DFT results

[r2SCAN] NiCu2 (No. 62): CIELAB lightness L* = 83, a* coordinate in CIELAB color space = 1, CIELAB b* = 3, metric chroma C*_ab = 3
[r2SCAN shifted to the HSE06 gap] Li2CaPuO6 (R-3): theoretical absorption onset energy minus bandgap = 0.02 eV, lowest photon energy with direct absorption coefficient α_dir ≥ 10 μm⁻¹ = 2.53 eV, direct optical absorption coefficient α at λ = 589 nm = 0.00 per μm, photovoltaic efficiency limit of a 0.5 μm film from direct optical transitions = 11.7 %
[r2SCAN] CaAu8Bi3 (No. 160): mean Bader charge on calcium atoms = 1.49 e, mean Bader charge on gold atoms = -0.34 e, mean Bader charge on bismuth atoms = 0.42 e
[r2SCAN] Na4Zr2Si3O12 (R-3c): ΔE_f = -2.98 eV/atom; vs experiment: formation enthalpy -1519.3 kcal/mol (298 K)